DFT results

Q: What does HSE06 give for Mg1 O8 P2 V2 (C2/c)?
A: The computed direct band gap is 3.19 eV.

Q: What does HSE06 give for Sr3TeO6 (R-3)?
A: The computed direct band gap is 5.53 eV, the computed band gap with SOC is 5.16 eV and the computed SOC-corrected minimum direct gap is 5.53 eV.

Q: What does r²SCAN give for Mg2ZrSnO6 (R3)?
A: The computed direct band gap is 4.89 eV and the computed band gap with SOC is 4.80 eV.

Task: estimate the r2SCAN+U result for wilhelmkleinite (ZnFe2(AsO4)2(OH)2).
Answer: computed direct band gap 2.96 eV

Q: What does HSE06 give for the uranium titanium fluoride UTiF6 (Immm)?
A: The computed direct band gap is 1.65 eV.

Q: What does r2SCAN+rVV10 give for Br1 I2 Ir1 (C2/m)?
A: The computed direct band gap is 1.47 eV and the computed band gap with SOC is 1.32 eV.

Task: estimate the HSE06 result for the scandium indium telluride ScInTe3 (Cmc21).
Answer: computed direct band gap 1.27 eV, computed band gap with SOC 0.86 eV and computed SOC-corrected minimum direct gap 0.98 eV

Task: estimate the HSE06 result for C10H8Hg2N6S4 (C2/c).
Answer: computed direct band gap 3.90 eV, computed band gap with SOC 3.90 eV and computed SOC-corrected minimum direct gap 3.90 eV

Task: estimate the HSE06 result for Ga2PoS4 (I4/m).
Answer: computed direct band gap 2.88 eV, computed band gap with SOC 2.71 eV and computed SOC-corrected minimum direct gap 3.07 eV

Task: estimate the HSE06 result for Sr2SbH (P4/nmm).
Answer: computed direct band gap 1.76 eV, computed band gap with SOC 1.31 eV and computed SOC-corrected minimum direct gap 1.57 eV

Task: estimate the HSE06 result for Mg3 P8 Si6 (P4332).
Answer: computed direct band gap 2.70 eV and computed band gap with SOC 2.69 eV

Task: estimate the r²SCAN result for the thallium iridium fluoride Tl3IrF6 (Immm).
Answer: computed direct band gap 2.08 eV and computed band gap with SOC 1.54 eV

Q: What does HSE06 give for As4 Ba1 Ca6 O17 (R-3m)?
A: The computed direct band gap is 4.54 eV and the computed band gap with SOC is 4.53 eV.

Task: estimate the HSE06 result for At3 Br3 Zr2 (P-62m).
Answer: computed direct band gap 1.08 eV, computed band gap with SOC 0.75 eV and computed SOC-corrected minimum direct gap 1.03 eV

Task: estimate the r2SCAN+rVV10 result for As1 K3 Nb2 Se11 (Cc).
Answer: computed direct band gap 1.49 eV

Q: What does HSE06 give for potassium nitrate phase IV (Pnma)?
A: The computed direct band gap is 5.40 eV and the computed band gap with SOC is 5.40 eV.

Task: estimate the HSE06 result for Rb2(PF6)Cl (C2/m).
Answer: computed direct band gap 6.46 eV and computed band gap with SOC 6.36 eV

Task: estimate the r2SCAN+rVV10 result for La2(C3H2O6)3·6H2O (R32).
Answer: computed direct band gap 4.54 eV

Task: estimate the r²SCAN result for Cs2 K2 O5 Te1 (P42/mnm).
Answer: computed direct band gap 2.90 eV and computed band gap with SOC 2.87 eV

Q: What does HSE06 give for the calcium palladium neptunium oxide CaPdNpO6 (P-31c)?
A: The computed direct band gap is 3.09 eV.

Task: estimate the HSE06 result for PbZnSiO4 (Pna21).
Answer: computed direct band gap 4.64 eV, computed band gap with SOC 4.06 eV and computed SOC-corrected minimum direct gap 4.42 eV

Q: What does HSE06 give for the ruthenium vanadium chloride RuVCl6 (P31m)?
A: The computed direct band gap is 1.59 eV.

Q: What does HSE06 give for the sodium manganese indium sulfide Na3Mn2InS6 (P-1)?
A: The computed direct band gap is 1.70 eV.

Task: estimate the HSE06 result for Tutton salt Cs2Co(SO4)2·6H2O.
Answer: computed direct band gap 5.13 eV

Q: What does HSE06 give for Bi6MnTe10 (R-3m)?
A: The computed direct band gap is 0.91 eV.

Q: What does HSE06 give for Ba1 H2 S8 (P-1)?
A: The computed direct band gap is 3.15 eV and the computed band gap with SOC is 2.95 eV.

Task: estimate the HSE06 result for H4 K5 N1 S17 Sn5 Zn4 (I-4m2).
Answer: computed direct band gap 2.66 eV, computed band gap with SOC 2.60 eV and computed SOC-corrected minimum direct gap 2.66 eV

Task: estimate the HSE06 result for the thallium actinium uranium telluride Tl3Ac2UTe6 (C2/m).
Answer: computed direct band gap 1.77 eV

Q: What does r2SCAN+rVV10 give for the cesium neptunium tin sulfide Cs2NpSnS4 (P2/m)?
A: The computed direct band gap is 0.81 eV and the computed band gap with SOC is 0.57 eV.

Task: estimate the HSE06 result for C4H6FO6Tb (C2/m) (remark: 4f levels left out).
Answer: computed direct band gap 6.70 eV

Q: What does GW (G0W0 from r2SCAN) give for high-temperature barium germanate?
A: The computed direct band gap is 6.55 eV, the renormalisation factor Z at the valence-band maximum is 0.78, the spectral weight of the quasiparticle peak at the CBM is 0.85, the computed band gap with SOC is 6.46 eV and the computed SOC-corrected minimum direct gap is 6.55 eV.

Task: estimate the HSE06 result for the barium platinum oxide Ba4PtO6 (R-3c).
Answer: computed direct band gap 3.54 eV, computed band gap with SOC 3.41 eV and computed SOC-corrected minimum direct gap 3.56 eV